{"formula": "Li3AmP2", "sg": "P-3m1", "xc": "DFT-HSE06", "calculated VBM–CBM gap [eV]": 0.37}